| compound | case | method | remark | impurity segregation energy with respect to the substitutional position in bulk Ru (negative = attractive) [eV] |
|---|---|---|---|---|
| Al at the [1-210](20-21) STGB in hcp Ru (tilt axis [1-210], boundary plane (20-21)) | Ru-site substitution at the site of greatest compression, GB area per solute 0.72 nm² | DFT-r2SCAN | this method missed its lab check | -0.17 |